[PBEsol on r2SCAN geometries] AlN(10-10):F,H (F on each top Al, H on each top N), recoil ejection of AlF from the surface, recoil group: whole AlF, direction: outward normal, Al-N bonds to surface: 3, depth of group's Al below highest atom: 1.56 Å, cell: 0.93 nm², temperature: 0 K (remark: not checked against measurements): frozen-atom removal energy (to take neutral AlF far away with every atom frozen) = 9.11 eV
[RPBE on r2SCAN geometries] initially bare cubic TaN(100), then modified (added F: 2.6 per nm²), recoil ejection of F from the surface, outermost F atom with 1 F-Ta bond to the surface, recoil along the outward surface normal, 0.77 nm² cell, 0 K (remark: not checked against measurements): frozen-atom removal energy (to take neutral F far away with every atom frozen) = 5.79 eV
[HSE06 on r2SCAN geometries] bare (100) face of Si0.5Ge0.5 reconstructed into a p(2×2) pattern of tilted dimers, recoil ejection of Ge from the surface, out-of-plane outward kick to Ge, surface bonds 3 Ge-Ge and 1 Ge-Si, 1.50 Å below the highest atom, 1.22 nm² cell, T 0 K (remark: not checked against measurements): frozen-atom removal energy (to take neutral Ge far away with every atom frozen) = 6.87 eV
[DFT-r2SCAN] α-Al2O3(0001) (initially bare) modified by replacing O with 2 F, 7.3 nm⁻², recoil ejection of AlF from the surface, collective outward surface-normal kick of AlF, 1 Al-O and 2 Al-F substrate bonds, Al 0.88 Å below the highest atom, 1.37 nm² cell, 0 K (remark: not checked against measurements): frozen-atom removal energy (to take neutral AlF far away with every atom frozen) = 12.00 eV